Relaxed structures from a DFT study of interstitial Ni at the perfect screw dislocation in GaP (F-43m)

They can include metastable forms and reference structures, such as a clean host or a free molecule. Learned potentials proposed many of the starting structures, and made any amorphous part.

The defect in the dipole's cell (Ga288NiP288, charge -2), relaxed in r2SCAN:
577
Lattice="20.4179 -18.8984 1.9269 19.8643 18.8984 -1.9277 0 0 15.4207" pbc="T T T"
Ga 28.944 9.829 -0.957
P 26.71 9.078 -0.752
P 13.308 8.986 -0.709
P 24.499 5.901 -0.592
Ga 13.309 6.627 -0.643
Ga 15.534 9.788 -0.567
Ga 22.238 9.857 -0.565
Ga 24.448 13.032 -0.587
P 17.802 5.885 -0.486
Ga 20.03 6.686 -0.486
P 20.011 9.052 -0.516
P 15.527 12.149 -0.527
P 22.223 12.223 -0.496
Ga 17.747 12.958 -0.45
Ga 17.84 3.524 -0.352
P 17.721 15.318 -0.303
Ga 19.932 16.138 -0.283
Ga 32.463 0.335 0.037
Ga 39.126 0.385 0.024
P 19.856 18.494 -0.028
P 26.787 -0.399 0.053
Ga 5.558 0.459 0.097
P 24.703 -3.524 0.383
Ga 13.578 -2.842 0.365
P 5.471 2.806 0.37
Ga 34.57 3.48 0.409
Ga 26.926 -2.72 0.509
P 32.345 2.674 0.551
Ga 7.698 3.554 0.611
Ga 11.348 -6.054 0.735
P 11.394 -3.734 0.658
P 7.7 5.923 0.716
P 29.226 -6.677 0.839
Ga 30.069 6.641 0.823
P 30.075 9.018 0.919
Ga 9.934 6.667 1.038
P 9.941 9.029 0.966
P 9.088 -6.705 1.061
Ga 27.843 3.451 1.067
P 27.846 5.853 1.07
Ga 31.457 -5.939 1.201
Ga 28.817 -0.265 1.183
Ga 12.186 9.762 1.19
Ga 25.589 9.875 1.203
P 31.438 -3.575 1.306
P 12.241 2.677 1.297
P 14.442 5.854 1.328
Ga 23.381 6.698 1.337
P 23.363 9.073 1.34
P 25.588 12.246 1.292
Ga 6.763 -2.664 1.447
P 25.61 2.737 1.445
P 21.151 5.904 1.444
Ga 16.671 6.652 1.419
P 16.658 9.015 1.376
Ga 18.883 9.82 1.413
Ga 14.408 12.923 1.399
P 4.55 -3.5 1.514
P 10.303 -0.552 1.502
Ga 14.46 3.491 1.468
P 18.867 12.183 1.47
Ga 21.088 12.993 1.456
Ga 33.658 -2.821 1.568
P 18.962 2.737 1.607
Ga 21.19 3.535 1.559
P 21.052 15.353 1.616
Ga 12.444 0.352 1.845
P 33.57 -0.466 1.941
P 16.841 -0.434 1.938
P 23.398 -0.401 1.923
Ga 2.185 0.421 1.925
Ga 19.061 0.381 1.865
Ga 25.584 0.381 1.86
P 6.682 -0.325 2.004
Ga 35.788 0.356 1.973
P 19.214 -16.156 2.198
Ga 21.429 -15.338 2.214
P 21.338 -3.552 2.205
Ga 16.89 -2.791 2.183
Ga 23.559 -2.737 2.247
P 21.411 -12.978 2.348
P 19.146 -6.717 2.349
P 14.674 -3.607 2.311
P 35.726 2.71 2.286
Ga 4.356 3.585 2.31
Ga 16.93 -12.248 2.389
Ga 23.635 -12.171 2.424
P 16.929 -9.884 2.44
Ga 19.154 -9.077 2.395
Ga 14.68 -5.967 2.437
Ga 21.369 -5.905 2.356
P 14.705 -13.049 2.479
P 23.635 -9.81 2.454
P 25.869 -6.64 2.524
Ga 10.195 -2.802 2.495
Ga 12.447 -9.123 2.639
Ga 25.863 -8.998 2.59
P 28.135 -3.493 2.584
P 8.825 2.882 2.625
Ga 31.211 3.48 2.603
P 12.456 -6.762 2.659
Ga 28.117 -5.867 2.722
P 31.208 5.855 2.703
Ga 8.742 0.561 2.897
Ga 28.947 9.836 2.89
Ga 7.961 -5.867 3.047
P 11.082 5.863 3.031
Ga 26.722 6.683 3.039
P 32.612 -6.789 3.118
P 28.948 2.857 3.061
Ga 11.082 3.493 3.125
P 26.716 9.062 3.083
P 7.984 -3.487 3.214
Ga 13.316 6.635 3.223
P 13.307 8.997 3.163
Ga 30.348 -2.823 3.291
P 24.488 5.928 3.266
P 20.008 9.043 3.336
Ga 15.535 9.789 3.294
Ga 22.233 9.851 3.282
P 15.526 12.15 3.338
Ga 24.445 13.024 3.259
Ga 28.757 0.56 3.401
Ga 24.511 3.562 3.371
P 17.795 5.872 3.367
Ga 20.024 6.677 3.365
P 22.221 12.216 3.354
Ga 17.746 12.959 3.411
P 34.816 -3.617 3.467
Ga 3.401 -2.724 3.5
P 15.595 2.7 3.454
P 22.285 2.767 3.522
Ga 17.825 3.507 3.503
Ga 37.023 -2.797 3.575
P 17.715 15.32 3.564
Ga 19.926 16.14 3.581
P 3.258 -0.377 3.834
P 20.123 -0.414 3.841
P 36.975 -0.439 3.832
Ga 15.643 0.353 3.809
Ga 22.309 0.412 3.802
P 13.39 -0.46 3.916
P 26.683 -0.362 3.89
Ga 5.441 0.427 3.918
Ga 39.171 0.386 3.862
P 19.847 18.496 3.852
Ga 32.575 0.351 3.972
P 22.558 -16.123 4.12
P 18.003 -3.585 4.128
Ga 20.218 -2.767 4.099
Ga 18.081 -15.379 4.157
P 24.688 -3.514 4.248
Ga 13.525 -2.811 4.218
P 5.484 2.797 4.227
P 18.062 -13.017 4.296
Ga 20.285 -12.207 4.284
P 20.279 -9.846 4.325
P 22.495 -6.679 4.311
Ga 18.026 -5.943 4.269
Ga 34.593 3.493 4.274
P 24.756 -12.956 4.358
Ga 15.806 -9.113 4.383
Ga 22.505 -9.038 4.366
P 15.805 -6.752 4.352
Ga 24.723 -5.87 4.408
Ga 26.908 -2.693 4.367
P 30.464 -0.601 4.403
P 32.377 2.683 4.437
Ga 13.577 -12.276 4.45
Ga 26.983 -12.169 4.533
P 13.583 -9.915 4.521
P 26.985 -9.814 4.541
P 11.277 -3.512 4.492
Ga 7.689 3.67 4.507
Ga 11.296 -5.91 4.581
P 7.684 5.999 4.586
P 29.235 -6.716 4.705
Ga 30.068 6.667 4.689
Ga 29.225 -9.071 4.772
P 9.944 9.036 4.827
P 30.076 9.037 4.771
P 9.078 -6.686 4.917
Ga 9.94 6.677 4.893
Ga 31.496 -6.068 5.033
Ga 27.796 3.604 5.038
P 27.822 5.959 4.971
Ga 25.585 9.87 5.044
P 31.538 -3.751 5.131
Ga 12.184 9.776 5.07
P 25.576 12.236 5.141
P 12.233 2.628 5.185
P 14.441 5.832 5.189
Ga 23.367 6.716 5.205
P 16.66 9.007 5.233
P 23.356 9.081 5.192
Ga 6.782 -2.7 5.275
P 25.586 2.805 5.335
Ga 14.46 3.462 5.34
P 21.142 5.913 5.303
Ga 16.671 6.64 5.279
Ga 18.887 9.814 5.27
P 18.874 12.18 5.326
Ga 14.403 12.923 5.267
Ga 21.096 12.993 5.31
P 4.556 -3.514 5.362
Ga 33.714 -2.849 5.415
Ga 21.171 3.551 5.437
Ga 8.716 0.52 5.516
P 18.95 2.738 5.466
P 21.064 15.356 5.469
P 16.812 -0.444 5.747
Ga 19.007 0.382 5.723
Ga 25.553 0.455 5.71
P 33.77 -0.494 5.768
P 6.574 -0.373 5.793
P 23.375 -0.376 5.781
Ga 2.187 0.421 5.816
Ga 35.919 0.357 5.814
Ga 12.366 0.317 5.917
Ga 16.877 -2.797 6.029
P 19.221 -16.157 6.05
Ga 21.434 -15.342 6.067
P 14.663 -3.613 6.136
P 21.33 -3.547 6.068
Ga 23.544 -2.72 6.113
P 35.751 2.704 6.139
P 21.414 -12.982 6.202
Ga 16.934 -12.242 6.247
P 19.144 -6.714 6.209
Ga 21.368 -5.903 6.216
Ga 4.354 3.586 6.15
P 14.711 -13.042 6.345
Ga 23.637 -12.175 6.28
P 16.929 -9.88 6.301
P 23.629 -9.818 6.309
Ga 19.154 -9.073 6.254
Ga 14.677 -5.972 6.28
Ga 25.86 -9.026 6.441
P 25.851 -6.669 6.374
P 28.084 -3.535 6.402
P 8.822 2.759 6.415
Ga 12.447 -9.115 6.463
P 12.449 -6.754 6.455
Ga 31.173 3.491 6.468
Ga 28.086 -5.892 6.561
Ga 10.197 -2.895 6.563
P 31.201 5.867 6.56
P 30.461 -0.611 6.655
Ga 28.943 9.841 6.751
Ga 7.943 -5.88 6.91
Ga 30.333 -2.937 6.949
P 10.296 -0.57 6.908
P 28.935 2.796 6.897
P 11.069 5.86 6.883
Ga 26.69 6.763 6.92
P 26.7 9.114 6.948
P 32.599 -6.77 7.019
Ga 11.044 3.495 6.956
P 13.311 8.981 7.017
P 7.947 -3.514 7.098
P 24.474 5.962 7.132
Ga 13.312 6.622 7.076
Ga 15.537 9.784 7.15
Ga 22.241 9.855 7.147
Ga 24.451 13.031 7.115
P 17.807 5.881 7.23
Ga 20.034 6.684 7.236
P 20.014 9.049 7.197
P 15.529 12.146 7.195
P 22.226 12.221 7.214
P 15.628 2.705 7.324
Ga 24.488 3.604 7.27
Ga 17.748 12.955 7.265
P 34.802 -3.619 7.354
Ga 37.009 -2.797 7.445
Ga 3.414 -2.716 7.35
P 22.274 2.778 7.39
Ga 17.846 3.521 7.376
P 17.72 15.315 7.418
Ga 19.93 16.136 7.433
P 26.647 -0.383 7.617
Ga 32.489 0.299 7.631
P 3.339 -0.366 7.7
P 20.088 -0.404 7.704
P 36.952 -0.443 7.737
Ga 15.809 0.363 7.684
Ga 22.285 0.421 7.679
Ga 39.145 0.384 7.745
Ga 28.768 0.575 7.739
P 19.852 18.491 7.7
P 13.651 -0.484 7.764
Ga 5.557 0.459 7.81
P 22.555 -16.12 7.98
Ga 18.094 -15.372 8.013
P 17.987 -3.576 7.984
Ga 20.202 -2.757 7.961
Ga 20.29 -12.205 8.138
Ga 18.019 -5.935 8.127
P 24.684 -3.516 8.093
Ga 13.58 -2.84 8.079
P 5.472 2.806 8.082
Ga 34.568 3.468 8.112
P 18.069 -13.014 8.15
P 24.759 -12.953 8.217
P 20.282 -9.846 8.18
Ga 15.8 -9.103 8.241
Ga 22.506 -9.036 8.222
P 15.794 -6.74 8.209
P 22.496 -6.68 8.166
Ga 26.903 -2.691 8.209
Ga 13.568 -12.254 8.308
Ga 24.722 -5.87 8.26
P 32.35 2.635 8.257
Ga 7.7 3.555 8.322
Ga 26.98 -12.149 8.417
P 13.568 -9.883 8.376
P 26.984 -9.797 8.41
Ga 11.349 -6.05 8.445
P 11.396 -3.731 8.369
P 7.702 5.925 8.428
Ga 30.073 6.69 8.547
Ga 29.226 -9.051 8.629
P 29.219 -6.69 8.554
P 30.083 9.057 8.631
Ga 9.935 6.671 8.749
P 9.939 9.035 8.678
P 9.088 -6.695 8.769
Ga 27.823 3.683 8.844
P 27.82 6.02 8.809
Ga 31.441 -5.927 8.891
Ga 12.177 9.79 8.9
Ga 25.584 9.898 8.918
P 31.409 -3.556 8.99
P 12.243 2.678 9.011
P 14.446 5.853 9.044
P 25.588 12.263 9.001
Ga 16.675 6.652 9.136
Ga 23.377 6.715 9.094
P 16.661 9.015 9.091
P 23.363 9.086 9.06
Ga 18.887 9.82 9.128
Ga 14.394 12.941 9.109
P 4.553 -3.501 9.221
Ga 6.765 -2.664 9.156
P 10.306 -0.55 9.213
P 25.62 2.833 9.17
Ga 14.464 3.491 9.187
P 21.152 5.911 9.173
P 18.87 12.182 9.184
Ga 21.091 12.991 9.168
Ga 33.641 -2.811 9.267
P 18.971 2.739 9.341
Ga 21.199 3.543 9.333
P 21.054 15.351 9.328
Ga 25.569 0.469 9.505
P 33.515 -0.467 9.614
P 23.397 -0.365 9.626
Ga 2.181 0.42 9.645
Ga 12.447 0.354 9.561
P 16.848 -0.43 9.68
P 6.683 -0.324 9.715
Ga 35.748 0.347 9.666
Ga 19.069 0.387 9.656
P 19.22 -16.157 9.911
Ga 21.433 -15.337 9.927
P 21.333 -3.54 9.917
Ga 16.896 -2.787 9.908
P 14.678 -3.6 10.026
Ga 23.549 -2.707 9.96
P 35.721 2.703 9.991
Ga 4.356 3.588 10.021
P 21.412 -12.978 10.06
Ga 16.93 -12.249 10.098
Ga 23.634 -12.17 10.135
Ga 19.155 -9.073 10.106
P 19.148 -6.713 10.06
Ga 21.371 -5.894 10.069
P 14.705 -13.056 10.187
P 16.93 -9.884 10.15
P 23.633 -9.81 10.165
P 25.861 -6.643 10.229
Ga 14.685 -5.959 10.152
Ga 10.199 -2.798 10.206
Ga 28.856 0.588 10.174
Ga 25.858 -8.998 10.299
P 28.068 -3.482 10.268
P 8.826 2.885 10.336
Ga 31.188 3.507 10.293
Ga 12.456 -9.104 10.352
P 12.462 -6.747 10.37
Ga 28.095 -5.845 10.418
P 31.224 5.882 10.403
Ga 8.743 0.563 10.606
Ga 28.952 9.858 10.61
P 28.953 2.896 10.701
P 11.081 5.869 10.742
P 32.591 -6.751 10.827
Ga 7.964 -5.859 10.758
Ga 11.081 3.498 10.835
Ga 26.698 6.765 10.786
P 26.709 9.122 10.81
P 7.987 -3.482 10.924
Ga 30.257 -2.727 10.901
Ga 13.312 6.648 10.931
P 13.302 9.013 10.868
P 24.502 5.922 11
Ga 15.532 9.799 11.001
Ga 22.236 9.855 11.005
P 15.519 12.161 11.044
Ga 24.448 13.024 10.976
P 17.798 5.875 11.084
Ga 20.026 6.682 11.091
P 20.01 9.048 11.052
P 22.223 12.219 11.069
Ga 17.741 12.965 11.119
P 34.785 -3.598 11.183
Ga 3.403 -2.727 11.211
P 15.599 2.701 11.17
Ga 17.829 3.511 11.23
Ga 24.594 3.535 11.2
Ga 36.998 -2.791 11.286
P 26.874 -0.221 11.314
P 22.344 2.762 11.262
P 17.706 15.326 11.269
Ga 19.919 16.141 11.289
P 3.26 -0.38 11.547
P 36.92 -0.435 11.549
Ga 15.645 0.355 11.539
P 13.392 -0.456 11.634
P 30.25 -0.481 11.626
P 20.245 -0.389 11.593
Ga 5.441 0.428 11.629
Ga 22.504 0.402 11.647
Ga 39.131 0.384 11.578
P 19.834 18.497 11.557
Ga 32.421 0.332 11.656
P 22.558 -16.123 11.833
P 18.025 -3.571 11.844
Ga 20.244 -2.742 11.83
Ga 18.076 -15.381 11.864
P 24.693 -3.472 11.941
Ga 13.53 -2.806 11.933
P 5.484 2.799 11.938
P 18.062 -13.017 12.005
Ga 20.285 -12.203 11.994
P 20.284 -9.84 12.035
P 22.51 -6.661 12.019
Ga 18.04 -5.929 11.983
Ga 26.858 -2.5 11.999
Ga 34.58 3.49 11.973
P 24.758 -12.953 12.069
Ga 15.815 -9.101 12.094
Ga 22.51 -9.023 12.076
P 15.818 -6.741 12.063
Ga 24.739 -5.83 12.11
P 32.369 2.686 12.112
Ga 13.586 -12.26 12.156
Ga 26.984 -12.161 12.243
P 13.595 -9.901 12.23
P 26.986 -9.805 12.249
P 11.281 -3.503 12.205
Ga 7.689 3.674 12.217
Ga 11.302 -5.899 12.294
P 7.685 6.004 12.295
P 29.225 -6.689 12.403
Ga 30.085 6.684 12.393
Ga 29.223 -9.045 12.478
P 9.941 9.051 12.533
P 30.088 9.052 12.481
P 9.083 -6.669 12.631
Ga 9.939 6.689 12.601
Ga 31.468 -5.977 12.731
Ga 27.783 3.647 12.687
P 27.845 5.992 12.657
P 31.47 -3.643 12.792
Ga 12.176 9.805 12.769
Ga 25.584 9.877 12.781
P 12.228 2.631 12.893
P 14.437 5.837 12.893
Ga 23.382 6.709 12.928
P 16.657 9.013 12.939
P 23.359 9.078 12.913
P 25.576 12.241 12.866
Ga 6.784 -2.699 12.986
P 25.724 2.571 13.028
Ga 14.454 3.467 13.046
P 21.152 5.91 13.018
Ga 16.666 6.647 12.987
Ga 18.884 9.82 12.98
P 18.872 12.185 13.032
Ga 14.393 12.941 12.97
Ga 21.095 12.996 13.021
P 4.559 -3.514 13.074
Ga 33.658 -2.81 13.125
Ga 21.198 3.542 13.148
Ga 8.714 0.522 13.225
P 18.968 2.737 13.179
P 21.063 15.359 13.175
Ni 26.302 0.25 13.404
Ga 19.058 0.378 13.439
P 33.634 -0.459 13.493
P 6.575 -0.372 13.503
P 16.845 -0.437 13.459
P 23.884 -0.298 13.5
Ga 2.179 0.42 13.524
Ga 28.722 0.397 13.532
Ga 35.82 0.354 13.526
Ga 12.356 0.318 13.626
Ga 16.89 -2.79 13.741
P 19.21 -16.158 13.762
Ga 21.426 -15.343 13.777
P 14.674 -3.606 13.847
P 21.384 -3.518 13.779
Ga 23.6 -2.617 13.815
P 35.729 2.707 13.849
P 21.412 -12.982 13.912
P 19.163 -6.701 13.919
Ga 21.39 -5.876 13.924
Ga 4.352 3.587 13.86
P 14.713 -13.041 14.05
Ga 16.934 -12.239 13.956
Ga 23.636 -12.17 13.989
P 16.937 -9.874 14.01
P 23.633 -9.812 14.018
Ga 19.161 -9.063 13.964
Ga 14.686 -5.964 13.99
Ga 25.862 -9.011 14.147
P 25.858 -6.652 14.078
P 28.082 -3.495 14.078
P 8.82 2.761 14.124
Ga 31.194 3.485 14.121
Ga 12.457 -9.103 14.172
P 12.457 -6.744 14.165
Ga 28.086 -5.846 14.259
Ga 10.196 -2.894 14.274
P 31.216 5.863 14.259
P 28.996 2.701 14.433
Ga 7.943 -5.877 14.628
P 10.29 -0.57 14.619
P 11.067 5.864 14.59
Ga 26.709 6.712 14.63
P 32.585 -6.734 14.71
Ga 30.314 -2.9 14.678
Ga 11.041 3.498 14.663
P 7.946 -3.513 14.811
Ga 24.575 3.503 14.859
P 34.787 -3.599 15.047
P 30.367 -0.602 14.995
P 15.622 2.707 15.025
Ga 36.998 -2.79 15.148
Ga 3.414 -2.716 15.06
P 22.324 2.757 15.078
Ga 22.477 0.385 15.262
P 3.34 -0.366 15.405
P 20.205 -0.394 15.384
P 36.925 -0.435 15.43
Ga 15.801 0.363 15.375
P 13.645 -0.485 15.465
P 22.552 -16.121 15.689
Ga 18.078 -15.376 15.723
P 18.007 -3.568 15.692
Ga 20.229 -2.746 15.655
Ga 20.286 -12.206 15.847
Ga 18.029 -5.928 15.833
P 18.065 -13.016 15.86
P 24.759 -12.951 15.926
P 20.283 -9.847 15.89
Ga 15.805 -9.098 15.95
Ga 22.507 -9.036 15.931
P 15.803 -6.735 15.918
P 22.502 -6.681 15.876
Ga 13.574 -12.251 16.013
Ga 24.728 -5.868 15.968
Ga 26.98 -12.144 16.126
P 13.574 -9.88 16.084
P 26.985 -9.791 16.118
Ga 29.226 -9.041 16.338
